Computed values

Formula & System & Method & Remark & Result \\
\hline
gaseous ZrH2Cl2⁻ & doublet, anion of: dichlorodihydridozirconium & ωB97X-D3(BJ) & - & Hirshfeld charge on Zr 0.20 e; partial charge per H atom (Hirshfeld) -0.25 e; partial charge per Cl atom (Hirshfeld) -0.35 e; Hirshfeld spin population on the Zr atom 0.90; integrated spin density on each H atom (Hirshfeld partitioning) 0.02; integrated spin density on each Cl atom (Hirshfeld partitioning) 0.03 \\
gaseous Zr(OMe)4(CO) & name: carbonyltetramethoxozirconium & ωB97X-D3(BJ) & - & Hirshfeld charge on Zr 0.81 e; lowest Hirshfeld group charge among the methoxy ligands -0.23 e; most positive Hirshfeld (stockholder) charge on a coordinated methoxy group -0.22 e; total Hirshfeld charge of the carbon monoxide ligand 0.11 e \\
gaseous ZrOCl⁻ & singlet, anion of: chlorooxozirconium & ωB97X-D3(BJ) & - & Hirshfeld charge on Zr -0.09 e; Hirshfeld charge on O -0.55 e; Hirshfeld charge on Cl -0.37 e \\
gaseous ZrEtCl3 & name: trichloro(ethyl)zirconium & ωB97X-D3(BJ) & - & Hirshfeld charge on Zr 0.65 e; ethyl group Hirshfeld charge q(Et) -0.11 e; partial charge per Cl atom (Hirshfeld) -0.18 e \\
gaseous ZrF3(NH2) & name: amidotrifluorozirconium & ωB97X-D3(BJ) & - & Hirshfeld charge on Zr 0.97 e; partial charge per F atom (Hirshfeld) -0.28 e; stockholder (Hirshfeld) charge on the amido ligand -0.14 e \\
gaseous ZrF2(NMe2)2⁻ & doublet, anion of: bis(dimethylamido)difluorozirconium & ωB97X-D3(BJ) & the ion is at best metastable & Hirshfeld charge on Zr 0.44 e; partial charge per F atom (Hirshfeld) -0.33 e; sum of Hirshfeld atomic charges within each NMe2 ligand -0.39 e; Hirshfeld spin population on the Zr atom 0.90; integrated spin density on each F atom (Hirshfeld partitioning) 0.01; Hirshfeld spin population ρs of each NMe₂ ligand 0.04 \\
gaseous ZrF4(PH3) & name: tetrafluoro(phosphine)zirconium & ωB97X-D3(BJ) & - & Hirshfeld charge on Zr 0.87 e; partial charge per F atom (Hirshfeld) -0.28 e; net charge on coordinated phosphine from Hirshfeld population analysis 0.25 e \\
gaseous ZrCl3(acac)⁻ & doublet, anion of: (acetylacetonato)trichlorozirconium & ωB97X-D3(BJ) & - & Hirshfeld charge on Zr 0.62 e; minimum Hirshfeld charge on a single Cl atom -0.37 e; maximum Hirshfeld partial charge among the Cl atoms -0.31 e; Hirshfeld fragment charge q(acac) -0.63 e; Hirshfeld spin population on the Zr atom 0.09; integrated spin density on each Cl atom (Hirshfeld partitioning) 0.01 \\
gaseous Zr(NEtMe)3⁻ & singlet, anion of: tris(ethylmethylamido)zirconium & ωB97X-D3(BJ) & more diffuse functions might bind the anion more & Hirshfeld charge on Zr 0.16 e; least positive Hirshfeld charge on one ethylmethylamido ligand -0.40 e; most positive Hirshfeld charge on one ethylmethylamido ligand -0.38 e \\
gaseous ZrCl3(StBu)⁻ & doublet, anion of: (tert-butanethiolato)trichlorozirconium & ωB97X-D3(BJ) & - & Hirshfeld charge on Zr 0.34 e; minimum Hirshfeld charge on a single Cl atom -0.34 e; maximum Hirshfeld partial charge among the Cl atoms -0.32 e; Hirshfeld charge on the tert-butanethiolato ligand -0.35 e; Hirshfeld spin population on the Zr atom 0.77; min. Hirshfeld spin on one Cl atom 0.04 \\
gaseous ZrCp(OH)2⁺ & singlet, cation of: (cyclopentadienyl)dihydroxozirconium & ωB97X-D3(BJ) & - & Hirshfeld charge on Zr 1.00 e; Hirshfeld charge on the Cp ligand 0.26 e; Hirshfeld charge on each OH ligand -0.13 e \\
gaseous ZrCl3(dmp)⁻ & doublet, anion of: trichloro(3-dimethylaminopropyl)zirconium & ωB97X-D3(BJ) & - & Hirshfeld charge on Zr 0.35 e; minimum Hirshfeld charge on a single Cl atom -0.37 e; maximum Hirshfeld partial charge among the Cl atoms -0.35 e; Hirshfeld charge on the 3-dimethylaminopropyl ligand -0.29 e; Hirshfeld spin population on the Zr atom 0.79; min. Hirshfeld spin on one Cl atom 0.03 \\